Simulation summary

GW (G0W0 from PBEsol) run on half-Heusler TiNiSn (F-43m) finished: calculated band-gap energy = 0.69 eV
RPBE run on Sr2IrVO6 (I4/m), biaxially strained by +3% in the (110) plane, cell otherwise fixed finished: calculated band-gap energy = 0.22 eV
WC run on ScPdSn (F-43m) finished: calculated band-gap energy = 0.00 eV
GGA-PBEsol run on Ti3Ta3C4N2 (P4mm), +1.2% shear strain between [110] and [001] finished: calculated band-gap energy = 0.00 eV